{"formula": "gamma2-Al8Mn5", "sg": "No. 160", "case": "substitutional palladium on the aluminum site (PdAl) (next to 9 Al and 3 Mn), 1 in 16", "xc": "DFT-PBEsol", "density of states N(E) averaged over approximately EF ± 0.4 eV [states/eV per atom]": 0.641, "spin polarization near EF [%]": -9.50, "net spin magnetic moment per cell [μB]": 2.936, "maximum spin magnetic moment on a single atom [μB]": 1.018}
{"formula": "Ba4MgZn3Ge4", "sg": "Imm2", "xc": "DFT-r2SCAN", "density of states N(E) averaged over approximately EF ± 0.4 eV [states/eV per atom]": 0.251, "ΔH_mix relative to BaZnGe (P63/mmc) and BaMgGe (P63/mmc) [meV per atom]": 12.63}
{"formula": "NaCl-type HfC", "case": "substitutional ruthenium on the hafnium site (RuHf), 1 in 16", "xc": "optB88-vdW", "density of states N(E) averaged over approximately EF ± 0.4 eV [states/eV per atom]": 0.296}
{"formula": "InB2P2As", "sg": "No. 156", "xc": "DFT-r2SCAN", "density of states N(E) averaged over approximately EF ± 0.4 eV [states/eV per atom]": 0.126}
{"formula": "D03 AlFe3", "case": "substitutional lead on the aluminum site (PbAl), 25% Pb", "xc": "DFT (LDA)", "density of states N(E) averaged over approximately EF ± 0.4 eV [states/eV per atom]": 0.972, "spin polarization near EF [%]": -18.71, "net spin magnetic moment per cell [μB]": 22.55, "maximum spin magnetic moment on a single atom [μB]": 2.452}
{"formula": "Fe6GeSi", "sg": "P4/mmm", "case": "neutral C interstitial, 32-atom cell", "xc": "DFT-PBEsol", "density of states N(E) averaged over approximately EF ± 0.4 eV [states/eV per atom]": 1.005, "spin polarization near EF [%]": -45.76, "net spin magnetic moment per cell [μB]": 43.68, "maximum spin magnetic moment on a single atom [μB]": 2.180}
{"formula": "Al3MgBa2Ge4", "sg": "No. 21", "xc": "DFT-r2SCAN", "density of states N(E) averaged over approximately EF ± 0.4 eV [states/eV per atom]": 0.261}
{"formula": "ZrSc3O6", "sg": "No. 11", "xc": "DFT-HSE06", "remark": "doubtful: the average over energy may be far from the value at the Fermi level itself, and can even change the other way", "density of states N(E) averaged over approximately EF ± 0.4 eV [states/eV per atom]": 0.040}
{"formula": "CuAg2Co", "sg": "No. 156", "case": "substitutional palladium on the copper site (PdCu) (next to 3 Ag and 9 Cu), 11.1% Pd", "xc": "DFT-r2SCAN", "remark": "doubtful: the cells may differ in a second way, such as a distortion that only some of them made, so their differences needn't come from the stated change", "density of states N(E) averaged over approximately EF ± 0.4 eV [states/eV per atom]": 0.451, "spin polarization near EF [%]": -40.33}
{"formula": "L12 TiPt3", "sg": "Pm-3m", "case": "Rh substituting for Pt, 1 in 24", "xc": "r2SCAN+SOC", "density of states N(E) averaged over approximately EF ± 0.4 eV [states/eV per atom]": 0.527}
{"formula": "Ag3Pt", "sg": "No. 221", "xc": "TM", "density of states N(E) averaged over approximately EF ± 0.4 eV [states/eV per atom]": 0.340}
{"formula": "AgPd3Ba2Sb4", "sg": "No. 115", "case": "neutral boron interstitial (B_i), 30-atom cell", "xc": "r2SCAN+rVV10", "density of states N(E) averaged over approximately EF ± 0.4 eV [states/eV per atom]": 0.354}